Simulation summary

compound & functional & result \\
\hline
In0.4375Ga0.5625As0.4375Sb0.5625/In0.1875Al0.6875Ga0.125As0.125Sb0.875 on InAs(001) & HSE06 + SOC & electron barrier from In0.4375Ga0.5625As0.4375Sb0.5625 into In0.1875Al0.6875Ga0.125As0.125Sb0.875 0.922 eV; hole barrier from In0.4375Ga0.5625As0.4375Sb0.5625 into In0.1875Al0.6875Ga0.125As0.125Sb0.875 0.113 eV; theoretical bandgap of In0.4375Ga0.5625As0.4375Sb0.5625 0.307 eV; theoretical bandgap of In0.1875Al0.6875Ga0.125As0.125Sb0.875 1.34 eV \\
Ge/SiGe (25% Ge) heterostructure on a (110) Ge substrate & HSE06 + SOC & electron barrier from Ge into Si0.75Ge0.25 -0.305 eV; hole barrier from Ge into Si0.75Ge0.25 0.432 eV; theoretical bandgap of Ge 0.716 eV; theoretical bandgap of Si0.75Ge0.25 0.843 eV \\